Calculated properties

We ran r2SCAN+U, at the ground state's structure on Gd2O3 [Ia-3] and found that its estimated depth of the Ce³⁺ 5d level below the conduction band edge is 0.36 eV.